Computed values

r2SCAN+rVV10 gives the reaction MoOF4 → MoOF3* + F* (opening one of the surface's Si-O bonds) on methylated amorphous SiO₂ with 2.8 Si-CH₃/nm² and 1.4 OH/nm² (model of SiOCH) (1.45 nm² cell) (remark: this method missed its lab check on barriers; a higher saddle may lie on the way; one patch of a glass that a learned potential made; the slab may have a lower form) a ΔE‡ (from the adsorbed state) of 1.05 eV and a TS energy relative to separated reactants of 0.14 eV.